Simulation summary

Within hybrid DFT (HSE06), a (100) slab of AgGeInO4 [#82] (thickness t = 10.8 Å) is found to have a calculated bandgap of 2.27 eV. Within DFT (r2SCAN), a (101) slab of Cu3O6Sr2Y [#123] (thickness t = 7.1 Å) is found to have a calculated bandgap of 0.00 eV. A (001) surface slab of F8Ni2Pt (thickness ≈ 8 Å, indices referred to the ordered cell) was studied in HISS (remark: not the ground state), where its calculated bandgap equals 4.83 eV. Within r²SCAN+D3(BJ), a two-dimensional structure of Hf3S2Se6Ti [#5] (number of layers: 2) is found to have a calculated bandgap of 0.57 eV. Within HSE06+D3(BJ), a two-dimensional structure of Sb2Sc2Se3Te3 [#8] (number of layers: 2) is found to have a calculated bandgap of 0.38 eV. N5TiZr4 [#87] was studied in hybrid DFT (HSE06), where its calculated bandgap equals 0.00 eV. Within HISS, Co3PdNi2 [P4/mmm] is found to have a calculated bandgap of 0.00 eV. A (001) slab of AuBa4Pd [#15] (thickness t = 9.5 Å) was studied in hybrid DFT (HSE06), where its calculated bandgap equals 0.00 eV.